Computed values

clean (111) surface of copper, HfCl4 adsorbed on a full inhibitor layer of acetic acid (bound by AcOH → C2H3O2* + ½ H2; 6.7 per nm²), 1.48 nm² cell by rev-vdW-DF2//r²SCAN+rVV10 (remark: not checked against measurements; the inhibitors move aside, over an unknown barrier) -> adsorption energy of the intact molecule, negative when bound -0.76 eV